Computed values

Crystal	Symmetry	Theory	Remark	me* [m_e]
InGa5Sb6	#25	r²SCAN	doubtful: the gap is so narrow that the bands may be inverted	0.02